Computed values

At the r2SCAN+rVV10 level, hydroxylated β-Ga2O3(010) (initially 5.8 terminal and 5.8 bridging OH/nm²) with 5.8 OH/nm² replaced by Br (1.37 nm² cell) (remark: from a provisional projection) shows a mean ICOHP for Br-Ga pairs where the added Br binds to 1 Ga of -5.64 eV and a mean Br-Ga bond order (ICOBI) for added Br bonded to 1 Ga of 0.78.